Computed values

1. Rb₂LaOsO₆(110) surface [No. 225], 6.0 Å film: r2SCAN meta-GGA work function 3.35 eV
2. Sn₂Te₂Se [No. 166], nanosheet, 2 layers: optB86b-vdW work function 4.92 eV
3. MnSnSe₄ [No. 12], nanosheet, 2 layers: rVV10 work function 5.70 eV
4. TaZn₈(100) surface [No. 139], 8.2 Å film: r2SCAN+SOC work function 4.23 eV
5. GeTiTe3 [R-3], sheet, 1 layer: r2SCAN+D3(BJ) (remark: doubtful) work function 4.80 eV
6. CrRh₅(010) surface [No. 65], 16.8 Å film: r2SCAN meta-GGA work function 4.92 eV
7. Ti₄ZnGeC₂(11-20) surface [No. 187], 4.6 Å film: DFT-LDA work function 3.61 eV
8. YZrHCl(11-20) surface [No. 160], 5.3 Å film: optB88-vdW work function 3.24 eV
9. VPd₃(0001) surface [No. 194], 6.6 Å film: MVS work function 4.67 eV
10. Sc₆AsS₅(010) surface [No. 12], 16.5 Å film: HSE06 hybrid DFT work function 2.78 eV
11. Sr₂In₃(100) surface [No. 43], 11.3 Å film: DFT (PBEsol) work function 3.09 eV
12. D022 VAl3 [I4/mmm], (100) surface, 3.7 Å film: r2SCAN meta-GGA work function 4.46 eV
13. PtSnNb₂S₈ [No. 6], nanosheet, 1 layer: HSE06 hybrid DFT work function 6.00 eV
14. Y₃Ru₂Zn(101) surface [No. 123], 12.9 Å film: GAM work function 3.37 eV
15. FeCo₄Ni₇(001) surface [No. 2], 18.0 Å film: DFT (PBEsol) work function 5.20 eV
16. FePd2Ni6 [C2/m], (010) surface, 7.1 Å film: DFT (PBEsol) work function 4.94 eV